[r²SCAN] KZr2Nb2Ge2O (space group P4/nmm, no. 129): volume = 18.9 Å³/atom
[the study of a defect (r2SCAN+rVV10, against HSE06's band edges)] BiMgTeI3 (space group P3m1, no. 156), H interstitial (H_{i}): defect's formation energy in mid-gap, under the growth that favours it = 2.01 eV
[r²SCAN] Nb2AlC MAX phase (space group P63/mmc): volume = 14.6 Å³/atom
[HSE] SrCuAs (space group P63/mmc, no. 194): calculated least direct gap = 0.89 eV, calculated band gap with spin-orbit coupling = 0.47 eV